According to r²SCAN+rVV10 and PBEsol+U, Y₂MnTe₄ (space group Fd-3m, #227) has a highest polar longitudinal optical phonon frequency of 205 1/cm.

At the r²SCAN level, SrYCuS3 (space group P21/m) shows a highest polar longitudinal optical phonon frequency of 324 1/cm.